First-principles data

| Crystal | System | Theory | Remark | Dissociation energy at 0 K [eV] |
|---|---|---|---|---|
| the gas-phase dissociation SiH3Ph → SiH3 + Ph | - | ωB97M-V//ωB97X-D3(BJ) | not checked against measurements | 4.20 |
| the gas-phase dissociation InCl(NH3) → InCl + NH3 | - | PBE0-D3(BJ)//ωB97X-D3(BJ) | not checked against measurements | 0.46 |
| gas-phase dissociation GeEt3 → GeEt2 + C2H5 | - | r²SCAN-D4//ωB97X-D3(BJ) | not checked against measurements | 1.90 |
| gas-phase dissociation BCl2(OMe) → BCl(OMe) + Cl | - | ωB97M-V//ωB97X-D3(BJ) | not checked against measurements | 5.24 |
| gas-phase dissociation Hf(SiMe3)Cl3 → HfCl3 + SiMe3 | - | PBE0-D3(BJ)//ωB97X-D3(BJ) | not checked against measurements | 2.65 |
| the gas-phase dissociation Hf(NCO)2 → Hf(NCO) + NCO | - | CCSD(T)//ωB97X-D3(BJ) | not checked against measurements | 5.40 |
| bond scission in a free LaO(OH) molecule to form LaO and OH | - | B2GP-PLYP-D3(BJ)//ωB97X-D3(BJ) | not checked against measurements | 4.67 |
| the gas-phase dissociation Hdmamp → (CH3)2NCH2C(CH3)2 + OH | parent molecule: 1-dimethylamino-2-methyl-2-propanol | ωB97M-V//ωB97X-D3(BJ) | not checked against measurements | 4.03 |
| bond scission in a free TeO2(OH) molecule to form TeO2 and OH | - | B2GP-PLYP-D3(BJ)//ωB97X-D3(BJ) | not checked against measurements | 1.28 |
| unimolecular decomposition of TiCl2Br2(g) to TiClBr2(g) and Cl(g) | - | PBE0-D3(BJ)//ωB97X-D3(BJ) | not checked against measurements | 3.80 |
| the gas-phase dissociation Te(OH) → Te + OH | - | ωB97M-V//ωB97X-D3(BJ) | not checked against measurements | 2.61 |
| the gas-phase dissociation ZnCl2(OH2) → ZnCl2 + H2O | - | PBE0-D3(BJ)//ωB97X-D3(BJ) | not checked against measurements | 0.53 |
| gas-phase dissociation Si(NMe2)2(OiPr) → Si(NMe2)2 + OiPr | - | r²SCAN-D4//ωB97X-D3(BJ) | not checked against measurements | 3.04 |
| gas-phase dissociation GaHMe → GaMe + H | - | CCSD(T)//ωB97X-D3(BJ) | not checked against measurements | 1.56 |
| the gas-phase dissociation GaMe2(NHMe) → GaMe2 + NHMe | - | CCSD(T)//ωB97X-D3(BJ) | not checked against measurements | 3.79 |
| bond scission in a free SnH2(NH3) molecule to form SnH2 and NH3 | - | B2GP-PLYP-D3(BJ)//ωB97X-D3(BJ) | not checked against measurements | 0.81 |